Calculated properties

r2SCAN+rVV10 predicts that a surface Al atom (bonded to 6 Al, and to N of the adsorbate; 0.3 Å above the adsorbate-free surface's top heavy atom) beside intact adsorbed NH3 on bare Al(111) (coverage 0.91 per nm²) has an Al-Al bond distance of 2.84 angstrom and an interatomic distance of the Al-N bond (substrate to adsorbate) of 2.09 angstrom.